compound, space group, system, functional, remark, transition level ε(1-/2-) measured from the VBM [eV], transition level ε(1-/2-) measured down from the CBM [eV]
h-BN, #194, Al_i, HSE06, further charges may be stable, 5.43, 0.09